{"formula": "Ni5Pd4Fe4(100) slab", "sg": "I4/m, No. 87", "case": "9.4 Å film", "xc": "r²SCAN", "near-Fermi-level density of states (DOS, window half-width ≈ 0.2 eV) [states/eV per atom]": 0.668, "spin polarization near EF [%]": -64.37, "largest atomic spin magnetic moment [Bohr magnetons]": 3.346}